First-principles data

Compound & Space group & Case & Method & Remark & Result \\
\hline
Ru & Fm-3m & in compression along [100], other stresses relaxed & DFT-r2SCAN & run without spin, though a magnetic state lies lower at the highest stress; past the first instability in r2SCAN & transverse strain ε$_⊥$ orthogonal to [010] and the load under an applied compressive strain of 10% 3.9 %; transverse strain ε$_⊥$ orthogonal to [010] and the load under an applied compressive strain of 12% 4.9 %; transverse strain ε$_⊥$ orthogonal to [010] and the load under an applied compressive strain of 14% 6.2 %; transverse strain ε$_⊥$ orthogonal to [010] and the load under an applied compressive strain of 14.5% 6.6 %; transverse strain ε$_⊥$ orthogonal to [010] and the load under an applied compressive strain of 15% 7.0 %; transverse strain ε$_⊥$ orthogonal to [010] and the load under an applied compressive strain of 15.5% 7.4 % \\
tungsten carbide & P$\bar{6}$m2, no. 187 & isostructural with WC, tensile axis [2$\bar{1}$$\bar{1}$0], superposed isotropic pressure held at 8 GPa, remaining stresses relaxed, stress and strain with respect to the hydrostatically compressed crystal & DFT-r2SCAN & - & lateral strain ε$_{lat}$ normal to the plane containing the load axis and [0001] at 1% longitudinal tensile strain -0.3 %; lateral strain ε$_{lat}$ normal to the plane containing the load axis and [0001] at 2.5% longitudinal tensile strain -0.8 %; lateral strain ε$_{lat}$ normal to the plane containing the load axis and [0001] at 5% longitudinal tensile strain -1.6 %; lateral strain ε$_{lat}$ normal to the plane containing the load axis and [0001] at 7.5% longitudinal tensile strain -2.3 %; lateral strain ε$_{lat}$ normal to the plane containing the load axis and [0001] at 10% longitudinal tensile strain -3.0 %; lateral strain ε$_{lat}$ normal to the plane containing the load axis and [0001] at 12.5% longitudinal tensile strain -3.8 % \\
niobium nitride & Fm$\bar{3}$m, no. 225 & uniaxial tension along [111] superimposed on a constant hydrostatic tensile stress of 2 GPa, other stress components relaxed, stress and strain relative to the hydrostatic state & DFT-r2SCAN & in r2SCAN the structure is unstable, or nearly so, even before it's strained & lateral strain ε$_{lat}$ normal to the plane containing the load axis and [1$\bar{1}$0] at 60% longitudinal tensile strain -9.1 % \\
RuSi & Pm-3m & in tension along [210], other stresses relaxed & DFT-r2SCAN & past the first instability in r2SCAN & lateral strain ε$_{lat}$ normal to the plane containing the load axis and [001] at 7.5% longitudinal tensile strain -2.8 %; lateral strain ε$_{lat}$ normal to the plane containing the load axis and [001] at 10% longitudinal tensile strain -3.5 %; lateral strain ε$_{lat}$ normal to the plane containing the load axis and [001] at 12.5% longitudinal tensile strain -4.2 %; lateral strain ε$_{lat}$ normal to the plane containing the load axis and [001] at 15% longitudinal tensile strain -4.9 %; lateral strain ε$_{lat}$ normal to the plane containing the load axis and [001] at 17.5% longitudinal tensile strain -5.5 %; lateral strain ε$_{lat}$ normal to the plane containing the load axis and [001] at 20% longitudinal tensile strain -6.2 % \\
Cu$_3$Sn & Pmmn, no. 59 & D0a, cell axes b < c < a, [001] uniaxial tensile loading, transverse and shear stresses relaxed & DFT-r2SCAN & - & lateral strain ε$_{lat}$ normal to the plane containing the load axis and [100] at 1% longitudinal tensile strain -0.4 %; lateral strain ε$_{lat}$ normal to the plane containing the load axis and [100] at 2.5% longitudinal tensile strain -1.0 %; lateral strain ε$_{lat}$ normal to the plane containing the load axis and [100] at 5% longitudinal tensile strain -1.9 %; lateral strain ε$_{lat}$ normal to the plane containing the load axis and [100] at 7.5% longitudinal tensile strain -2.7 %; lateral strain ε$_{lat}$ normal to the plane containing the load axis and [100] at 10% longitudinal tensile strain -3.4 %; lateral strain ε$_{lat}$ normal to the plane containing the load axis and [100] at 12.5% longitudinal tensile strain -4.2 % \\
silicon carbide & P6$_3$mc, no. 186 & 6H phase, stretched in the [2$\bar{1}$$\bar{1}$0] direction, transverse and shear stresses relaxed & DFT-r2SCAN & - & lateral strain ε$_{lat}$ parallel to [0001] at 30% axial extension -3.3 %; lateral strain ε$_{lat}$ parallel to [0001] at 32.5% axial extension -3.8 %; lateral strain ε$_{lat}$ parallel to [0001] at 35% axial extension -4.2 %; lateral strain ε$_{lat}$ parallel to [0001] at 37.5% axial extension -4.6 % \\
Si & P63/mmc & hexagonal-diamond structure, in tension along [10-10], other stresses relaxed & DFT-r2SCAN & - & lateral strain ε$_{lat}$ normal to the plane containing the load axis and [$\bar{1}$2$\bar{1}$0] at 15% longitudinal tensile strain -1.8 %; lateral strain ε$_{lat}$ normal to the plane containing the load axis and [$\bar{1}$2$\bar{1}$0] at 17.5% longitudinal tensile strain -2.2 %; lateral strain ε$_{lat}$ normal to the plane containing the load axis and [$\bar{1}$2$\bar{1}$0] at 20% longitudinal tensile strain -2.7 %; lateral strain ε$_{lat}$ normal to the plane containing the load axis and [$\bar{1}$2$\bar{1}$0] at 22.5% longitudinal tensile strain -3.3 %; lateral strain ε$_{lat}$ normal to the plane containing the load axis and [$\bar{1}$2$\bar{1}$0] at 25% longitudinal tensile strain -3.8 %; lateral strain ε$_{lat}$ normal to the plane containing the load axis and [$\bar{1}$2$\bar{1}$0] at 27.5% longitudinal tensile strain -4.7 % \\
gallium arsenide & F$\bar{4}$3m, no. 216 & ordered alloy formed by replacing 1 out of every 8 As atoms with Te, electrically neutral F$\bar{4}$3m cell of Ga$_8$As$_7$Te, tensile test along [111], fully relaxed apart from the imposed strain & DFT-r2SCAN & - & lateral strain ε$_{lat}$ normal to the plane containing the load axis and [1$\bar{1}$0] at 15% longitudinal tensile strain -2.2 %; lateral strain ε$_{lat}$ normal to the plane containing the load axis and [1$\bar{1}$0] at 16.2% longitudinal tensile strain -2.3 %; lateral strain ε$_{lat}$ normal to the plane containing the load axis and [1$\bar{1}$0] at 17.5% longitudinal tensile strain -2.2 % \\
titanium disilicide & P6$_2$22, no. 180 & C40-type structure, tensile axis [0001], uniaxial stress state & DFT-r2SCAN & - & lateral strain ε$_{lat}$ normal to the plane containing the load axis and [2$\bar{1}$$\bar{1}$0] at 1% longitudinal tensile strain -0.1 %; lateral strain ε$_{lat}$ normal to the plane containing the load axis and [2$\bar{1}$$\bar{1}$0] at 2.5% longitudinal tensile strain -0.2 %; lateral strain ε$_{lat}$ normal to the plane containing the load axis and [2$\bar{1}$$\bar{1}$0] at 5% longitudinal tensile strain -0.4 %; lateral strain ε$_{lat}$ normal to the plane containing the load axis and [2$\bar{1}$$\bar{1}$0] at 7.5% longitudinal tensile strain -0.5 %; lateral strain ε$_{lat}$ normal to the plane containing the load axis and [2$\bar{1}$$\bar{1}$0] at 10% longitudinal tensile strain -0.7 % \\
titanium nitride & Fm$\bar{3}$m, no. 225 & ordered alloy formed by replacing 1 out of every 8 Ti atoms with Hf, neutral Ti7HfN8 cell of symmetry Fm-3m, in tension along [100], other stresses relaxed & DFT-r2SCAN & - & lateral strain ε$_{lat}$ normal to the plane containing the load axis and [010] at 1% longitudinal tensile strain -0.2 %; lateral strain ε$_{lat}$ normal to the plane containing the load axis and [010] at 2.5% longitudinal tensile strain -0.4 %; lateral strain ε$_{lat}$ normal to the plane containing the load axis and [010] at 5% longitudinal tensile strain -0.8 %; lateral strain ε$_{lat}$ normal to the plane containing the load axis and [010] at 7.5% longitudinal tensile strain -1.1 %; lateral strain ε$_{lat}$ normal to the plane containing the load axis and [010] at 10% longitudinal tensile strain -1.4 %; lateral strain ε$_{lat}$ normal to the plane containing the load axis and [010] at 12.5% longitudinal tensile strain -1.8 % \\
lithium fluoride & Fm$\bar{3}$m, no. 225 & [110] tensile deformation with full transverse and shear relaxation & DFT-r2SCAN & - & lateral strain ε$_{lat}$ parallel to [001] at 1% axial extension -0.3 %; lateral strain ε$_{lat}$ parallel to [001] at 2.5% axial extension -0.8 %; lateral strain ε$_{lat}$ parallel to [001] at 5% axial extension -1.6 %; lateral strain ε$_{lat}$ parallel to [001] at 7.5% axial extension -2.4 %; lateral strain ε$_{lat}$ parallel to [001] at 10% axial extension -3.1 %; lateral strain ε$_{lat}$ parallel to [001] at 12.5% axial extension -3.8 % \\
tungsten & Im$\bar{3}$m, no. 229 & ordered alloy formed by replacing 1 out of every 16 W atoms with Sn, charge-neutral W$_{15}$Sn cell with Pm-3m symmetry, uniaxial tensile loading along [100], all other stress components relaxed to zero & DFT-r2SCAN & - & lateral strain ε$_{lat}$ normal to the plane containing the load axis and [010] at 1% longitudinal tensile strain -0.3 %; lateral strain ε$_{lat}$ normal to the plane containing the load axis and [010] at 2.5% longitudinal tensile strain -0.7 %; lateral strain ε$_{lat}$ normal to the plane containing the load axis and [010] at 5% longitudinal tensile strain -1.5 %; lateral strain ε$_{lat}$ normal to the plane containing the load axis and [010] at 7.5% longitudinal tensile strain -2.2 %; lateral strain ε$_{lat}$ normal to the plane containing the load axis and [010] at 10% longitudinal tensile strain -3.0 %; lateral strain ε$_{lat}$ normal to the plane containing the load axis and [010] at 12.5% longitudinal tensile strain -3.9 % \\
germanium telluride & R3m, no. 160 & polar rhombohedral structure, uniaxial tension along [10$\bar{1}$$\bar{1}$], other stresses relaxed & DFT-r2SCAN & - & lateral strain ε$_{lat}$ parallel to [$\bar{1}$2$\bar{1}$0] at 7.5% axial extension -0.4 %; lateral strain ε$_{lat}$ parallel to [$\bar{1}$2$\bar{1}$0] at 8.8% axial extension -0.5 %; lateral strain ε$_{lat}$ parallel to [$\bar{1}$2$\bar{1}$0] at 10% axial extension -0.6 %; lateral strain ε$_{lat}$ parallel to [$\bar{1}$2$\bar{1}$0] at 12.5% axial extension -1.0 % \\
indium phosphide & P6$_3$mc, no. 186 & WZ, [0001] tension, other σ$_{ij}$ = 0 & DFT-r2SCAN & - & lateral strain ε$_{lat}$ normal to the plane containing the load axis and [2$\bar{1}$$\bar{1}$0] at 1% longitudinal tensile strain -0.2 %; lateral strain ε$_{lat}$ normal to the plane containing the load axis and [2$\bar{1}$$\bar{1}$0] at 2.5% longitudinal tensile strain -0.5 %; lateral strain ε$_{lat}$ normal to the plane containing the load axis and [2$\bar{1}$$\bar{1}$0] at 5% longitudinal tensile strain -1.0 %; lateral strain ε$_{lat}$ normal to the plane containing the load axis and [2$\bar{1}$$\bar{1}$0] at 7.5% longitudinal tensile strain -1.3 %; lateral strain ε$_{lat}$ normal to the plane containing the load axis and [2$\bar{1}$$\bar{1}$0] at 10% longitudinal tensile strain -1.6 %; lateral strain ε$_{lat}$ normal to the plane containing the load axis and [2$\bar{1}$$\bar{1}$0] at 12.5% longitudinal tensile strain -1.8 % \\
cadmium telluride & F$\bar{4}$3m, no. 216 & compressive loading in the [100] direction, uniaxial stress state & DFT-r2SCAN & - & ε$_{trans}$ along [010] at ε$_{axial}$ = −0.8% 0.3 %; ε$_{trans}$ along [010] at ε$_{axial}$ = −2% 0.8 %; ε$_{trans}$ along [010] at ε$_{axial}$ = −4% 1.7 %; ε$_{trans}$ along [010] at ε$_{axial}$ = −6% 2.5 %; ε$_{trans}$ along [010] at ε$_{axial}$ = −8% 3.4 %; ε$_{trans}$ along [010] at ε$_{axial}$ = −10% 4.2 % \\
vanadium & Im$\bar{3}$m, no. 229 & [111] tensile deformation with full transverse and shear relaxation & DFT-r2SCAN & past the first instability in r2SCAN & lateral strain ε$_{lat}$ normal to the plane containing the load axis and [1$\bar{1}$0] at 27.5% longitudinal tensile strain -7.7 %; lateral strain ε$_{lat}$ normal to the plane containing the load axis and [1$\bar{1}$0] at 30% longitudinal tensile strain -8.1 %; lateral strain ε$_{lat}$ normal to the plane containing the load axis and [1$\bar{1}$0] at 32.5% longitudinal tensile strain -8.5 %; lateral strain ε$_{lat}$ normal to the plane containing the load axis and [1$\bar{1}$0] at 35% longitudinal tensile strain -8.9 %; lateral strain ε$_{lat}$ normal to the plane containing the load axis and [1$\bar{1}$0] at 37.5% longitudinal tensile strain -9.4 %; lateral strain ε$_{lat}$ normal to the plane containing the load axis and [1$\bar{1}$0] at 40% longitudinal tensile strain -9.8 % \\
Cu & Fm-3m & ordered alloy with Se on 1 of 16 Cu sites, neutral Cu15Se cell of symmetry Im-3m, in tension along [110], other stresses relaxed & DFT-r2SCAN & - & lateral strain ε$_{lat}$ normal to the plane containing the load axis and [001] at 1% longitudinal tensile strain 0.1 %; lateral strain ε$_{lat}$ normal to the plane containing the load axis and [001] at 2.5% longitudinal tensile strain 0.3 %; lateral strain ε$_{lat}$ normal to the plane containing the load axis and [001] at 5% longitudinal tensile strain 0.8 %; lateral strain ε$_{lat}$ normal to the plane containing the load axis and [001] at 6.2% longitudinal tensile strain 1.1 %; lateral strain ε$_{lat}$ normal to the plane containing the load axis and [001] at 7.5% longitudinal tensile strain 1.4 %; lateral strain ε$_{lat}$ normal to the plane containing the load axis and [001] at 8.2% longitudinal tensile strain 1.6 % \\
magnesium oxide & Fm$\bar{3}$m, no. 225 & [100] tensile deformation with full transverse and shear relaxation & DFT-r2SCAN & past the first instability in r2SCAN & lateral strain ε$_{lat}$ parallel to [010] at 10% axial extension -1.9 % \\
trimolybdenum silicide & Pm$\bar{3}$n, no. 223 & Cr$_3$Si-type, uniaxial tension along [110], other stress components relaxed & DFT-r2SCAN & past the first instability in r2SCAN & lateral strain ε$_{lat}$ parallel to [001] at 20% axial extension -3.6 %; lateral strain ε$_{lat}$ parallel to [001] at 22.5% axial extension -4.0 %; lateral strain ε$_{lat}$ parallel to [001] at 25% axial extension -4.5 %; lateral strain ε$_{lat}$ parallel to [001] at 27.5% axial extension -4.9 %; lateral strain ε$_{lat}$ parallel to [001] at 30% axial extension -5.2 %; lateral strain ε$_{lat}$ parallel to [001] at 32.5% axial extension -5.6 % \\
molybdenum phosphide & P$\bar{6}$m2, no. 187 & WC-type, uniaxial tension along [0001], other stress components relaxed & DFT-r2SCAN & - & lateral strain ε$_{lat}$ normal to the plane containing the load axis and [2$\bar{1}$$\bar{1}$0] at 15% longitudinal tensile strain -4.9 % \\
gallium phosphide & P6$_3$mc, no. 186 & WZ, [0001] tension, other σ$_{ij}$ = 0 & DFT-r2SCAN & - & lateral strain ε$_{lat}$ parallel to [2$\bar{1}$$\bar{1}$0] at 15% axial extension -1.1 %; lateral strain ε$_{lat}$ parallel to [2$\bar{1}$$\bar{1}$0] at 16.2% axial extension -1.1 %; lateral strain ε$_{lat}$ parallel to [2$\bar{1}$$\bar{1}$0] at 17.5% axial extension -1.1 % \\
gallium antimonide & F$\bar{4}$3m, no. 216 & compressive loading in the [110] direction, uniaxial stress state & DFT-r2SCAN & - & ε$_{trans}$ along [001] at ε$_{axial}$ = −0.8% 0.3 %; ε$_{trans}$ along [001] at ε$_{axial}$ = −2% 0.8 %; ε$_{trans}$ along [001] at ε$_{axial}$ = −4% 1.6 %; ε$_{trans}$ along [001] at ε$_{axial}$ = −6% 2.4 %; ε$_{trans}$ along [001] at ε$_{axial}$ = −8% 3.2 %; ε$_{trans}$ along [001] at ε$_{axial}$ = −10% 4.0 % \\
TiAl & P4/mmm & L10 structure, in tension along [101], other stresses relaxed & DFT-r2SCAN & run without spin, though a magnetic state lies lower at the highest stress & lateral strain ε$_{lat}$ normal to the plane containing the load axis and [010] at 13.8% longitudinal tensile strain 2.0 %; lateral strain ε$_{lat}$ normal to the plane containing the load axis and [010] at 15% longitudinal tensile strain 2.2 %; lateral strain ε$_{lat}$ normal to the plane containing the load axis and [010] at 17.5% longitudinal tensile strain 3.0 % \\
SiO2 & P41212 & α-cristobalite structure, in tension along [001], other stresses relaxed & DFT-r2SCAN & past the first instability in r2SCAN & lateral strain ε$_{lat}$ normal to the plane containing the load axis and [100] at 5% longitudinal tensile strain 0.8 %; lateral strain ε$_{lat}$ normal to the plane containing the load axis and [100] at 7.5% longitudinal tensile strain 1.3 %; lateral strain ε$_{lat}$ normal to the plane containing the load axis and [100] at 10% longitudinal tensile strain 1.8 %; lateral strain ε$_{lat}$ normal to the plane containing the load axis and [100] at 12.5% longitudinal tensile strain 2.4 %; lateral strain ε$_{lat}$ normal to the plane containing the load axis and [100] at 15% longitudinal tensile strain 2.3 %; lateral strain ε$_{lat}$ normal to the plane containing the load axis and [100] at 15.6% longitudinal tensile strain 2.1 % \\